Computed values

[r2SCAN+rVV10] bare (010) facet of β-phase Ga2O3, band of the Hf-O stretch of O bonded to Ga and Hf (mixed with the Ga-O stretch of O bonded to Ga and Hf; one mode per cell) at the reacting site after the step HfCl4 → HfCl3* + Cl*, cell covering 1.4 square nanometres (remark: other bonds also changed, which the equation doesn't show; the product may have lower forms): average length of the stretching bonds = 1.873 angstrom, Cartesian interatomic force constant along the bond = 26.8 eV/Å², weight of the assigned motion in the band = 53 %
[optB88-vdW//rev-vdW-DF2] reaction Rh(hfac)(CO)2(g) + 5/2 H2(g) + 5 O2(g) → Rh(s) + 7 CO2(g) + 6 HF(g), hfac: hexafluoroacetylacetonate (remark: this method missed its lab check, putting depositions too far uphill): reaction energy (electronic) = -24.32 eV, thermodynamic driving force as ΔG of reaction at 200 °C, each gas at 1 bar = -27.06 eV, thermodynamic driving force as ΔG of reaction at 300 °C, each gas at 1 bar = -27.69 eV, thermodynamic driving force as ΔG of reaction at 400 °C, each gas at 1 bar = -28.33 eV
[r2SCAN+rVV10] bare (110) facet of GaSb, etch step *Ga + *SbH2 + HF(g) → *Ga-F + SbH3(g) (HF turning SbH2 into SbH3; once the site has reacted with 2 HF), simulation cell with a 1.58 nm² cross-section parallel to the surface (remark: the reference surface relaxed to a lower form): zero-point energy contribution to the activation energy from the adsorbed state = -0.15 eV, ΔZPE‡ (separated reactants → TS) = -0.06 eV, zero-point energy correction to the pre-reaction adsorption energy = 0.09 eV, difference in zero-point vibrational energy between the separated products and the separated reactants = -0.05 eV
[HSE06] 4H-SiC (space group P63mc), S on C's site next to S on C's site, 4H polytype, charge +1, spin 1/2, on the hexagonal site of C and the quasi-cubic site of C, about Cs symmetry: sum of C atomic spin populations = 0.29 electrons, sum of S atomic spin populations = 0.02 electrons, sum of Si atomic spin populations = 0.69 electrons
[transition-state theory with Eckart tunneling on r2SCAN-D4//ωB97X-D3(BJ)] gas-phase reaction PtF6 + CH3SH → Pt(CH3S)F5 + HF (remark: the same calculation in ωB97M-V missed its lab check on rates; in ωB97M-V at 300 °C it's limited by collisions, so only an upper bound; one step's saddle wasn't found in DFT; overstated, as the saddle lies below the reactants; strong spin-orbit coupling is left out): log₁₀ of the second-order rate constant (cm³ molecule⁻¹ s⁻¹) in the infinite-pressure limit at 100 °C = -9.5, log₁₀ of the second-order rate constant (cm³ molecule⁻¹ s⁻¹) in the infinite-pressure limit at 200 °C = -9.4, log₁₀ of the second-order rate constant (cm³ molecule⁻¹ s⁻¹) in the infinite-pressure limit at 300 °C = -9.4, log₁₀ of the second-order rate constant (cm³ molecule⁻¹ s⁻¹) in the infinite-pressure limit at 400 °C = -9.3
[ωB97X-D3(BJ)] reactant complex of the gas-phase reaction Hf(MeCp)2(CH3)2 + Si(OH)(CH3)(OSiH3)2 → Hf(OSi(CH3)(OSiH3)2)(MeCp)2(CH3) + CH4, singlet; second reactant: a molecular model of a silanol beside a methyl; surface modeled: a low-k organosilicate: distance between the Hf and C atoms whose bond is broken in the reaction = 2.29 angstrom, Hf–C Mayer BO (bond cleaved in the reaction) = 0.97, distance between the H and O atoms whose bond is broken in the reaction = 0.97 angstrom, H–O Mayer BO (bond cleaved in the reaction) = 0.85, Hf-O bond distance (bond that forms during the reaction) = 3.73 angstrom, Hf-O Mayer bond order (bond formed by the reaction) = 0.06
[rev-vdW-DF2//r2SCAN+rVV10] β-Si3N4(0001) with NH2 at 6.0 × 10¹⁴ cm⁻² and NH at 6.0 × 10¹⁴ cm⁻², reaction N-H* + Si(OMe)4 → N-Si(OMe)3* + MeOH (first ligand exchange), calculated in a cell of 1.50 square nanometers (remark: r2SCAN+rVV10 missed its lab check on barriers; a higher saddle may lie on the way): reaction barrier with respect to the adsorbed initial state = 1.03 eV, ETS relative to the separated reactants = 0.41 eV, reverse activation energy relative to the adsorbed products = 0.64 eV, overall barrier height including desorption, max(Ej − Ei) over all states i and later states j = 1.03 eV
[r²SCAN] InGaZnO4 (space group No. 10), complex of Al replacing Ga and a Zn vacancy (Al_Ga–V_Zn), ordered-cation model, N↑ − N↓ equivalent to 1 μB at q = -1 and 0 μB at q = -2 (remark: one charge is never the lowest (negative U); such energies were too low in their lab check): vertical photoluminescence energy for electron capture at charge -1 = 0.87 eV, vertical optical ionization energy, hole to the valence band, initial charge state -1 = 0.92 eV
[rev-vdW-DF2] SiH2CH3 adsorbed on Si-terminated IrSi(011) (axes b < a < c) precovered with 4.4 PF3 per nm², 1.57 nm² of surface per periodic cell: d_min(Si–Ir), adsorbate Si to surface Ir = 2.33 angstrom, shortest Si_ads–Si_surf distance = 2.65 angstrom, d_min(H–Si), adsorbate H to surface Si = 1.65 angstrom, longest C-H bond length in the adsorbate = 1.10 angstrom, d(C–Si) in the adsorbate = 1.87 angstrom, longest Si-H bond length in the adsorbate = 1.71 angstrom
[PBEsol ΔSCF on r2SCAN+rVV10 geometries] bare (101) surface of anatase TiO2, surface O atom (bonded to 2 Ti, and to Si of the adsorbate; 0.2 Å above the adsorbate-free surface's top heavy atom) beside reacted SiHCl3 (split into Cl2HSi (on O and Ti) and Cl (on Ti)), surface concentration Γ = 0.86 nm⁻² (remark: its lab check passed, but had no case like this; other products may be lower): O 1s core-level binding energy (CLBE, from the surface's pre-adsorption vacuum level, aligned to one measured peak) = 536.85 eV, oxygen 1s core-electron binding energy shift (ΔCEBE) from the same level in the substrate = 1.18 eV
[TASK] V_Ge near the SiO2/Si0.5Ge0.5(001) interface with Si0.5Ge0.5 coherently strained to Si, at a depth of 9.1 Å in the Si0.5Ge0.5 from interface 2, with 2 Ge + 2 Si as nearest neighbors (remark: one site in one model; one charge is only metastable; a nearby site is lower; a lower state of another sort isn't counted; not converged with the cell's size; the same calculation in HSE06 missed its lab check): E(-2/-3) − EV, with EV of Si0.5Ge0.5 = 1.13 eV
[HSE06 ΔSCF on r2SCAN+rVV10 geometries] α-cristobalite SiO2(101) surface with 4.9 single silanol groups per nm², C atom (in C9H17N2O3Ti; bonded to H and 2 C; C-C 1.34 to 1.49 Å) of the adsorbed product of the step O-Ti(C5H5)(NMe2)2* + O3 → O-Ti(NMe2)2(C5H5O3)* (earlier: TiCp(NMe2)3 binds at O-H and loses NMe2 as HNMe2), surface concentration Γ = 0.61 nm⁻² (remark: not checked against measurements; the product may have lower forms): core-level C 1s binding-energy shift (relative to C bonded to H, 2 C and Ti in gaseous TiCp(NMe2)3) = -0.09 eV
[RPBE on r2SCAN+rVV10 geometries] wurtzite-type Al0.67Sc0.33N(0001) capacitor with Ti-terminated TiN(111) electrodes at zero bias, 8 cation planes thick, ordered alloy with zigzag chains of the rarer cation, rock-salt TiN strained to fit the film, abrupt single-domain model, polarized from bottom to top, with one N moved from the film's outermost layer into the electrode at the top interface, one per 55 Å², neutral cell (remark: not checked against measurements; the electrode is strained by up to 5.6%): ΔE for N transfer (film → electrode) = 7.73 eV
[r2SCAN on HSE06 geometries] ordered Hf0.5Zr0.5O2 (space group No. 7), complex of W replacing Hf and interstitial H (W_Hf–H_i), polar orthorhombic phase, Hf and Zr in alternate (001) planes, charge -1, spin 1, about C1 symmetry, nucleus: Zr with 7 O at 2.04 to 2.26 Å, 3.41 Å from the atom with the most spin (remark: hardly checked against measurements for such a metal; the isotropic part is numerically unsure by about 3 MHz; the isotropic part lacks core polarization; in a test radical the isotropic part was over 25% off the all-electron value): ⁹¹Zr isotropic hyperfine coupling constant = -6.29 MHz
[harmonic transition-state theory on optB88-vdW//rev-vdW-DF2] hydrogen transfer from cyclo[CH2CH2CH2CH2CHCH]* to the Si-terminated hexagonal-phase MoSi2(10-11) surface, giving cyclo[CH2CH2CH2CHCHCH]* + H* (remark: the same calculation in rev-vdW-DF2 missed its lab check on barriers): log10 kf(200 °C) in s⁻¹ = -1.3, log10 kf(300 °C) in s⁻¹ = 1.2, log10 kf(400 °C) in s⁻¹ = 3.0, common logarithm of the rate constant of the back reaction in s⁻¹ per site, at 300 °C and unit coverages = 3.4, log10 of the reaction probability per incident gas molecule at 300 °C = -5.1
[LDA on r2SCAN+rVV10 geometries] a free-standing (111) film of 6 cation layers cut from monoclinic (P21/c) ZrO2, bare, doped with 1 Ti for Zr per 49 Å² cell, dopants in the second cation layer (remark: not checked against measurements): doping reaction energy (reactant: rutile TiO2, by-product: monoclinic ZrO2) = 0.178 eV per Ti, ΔE_vac(doped) − ΔE_vac(undoped) with ΔE_vac taken as dopant-side face minus far face = 0.12 eV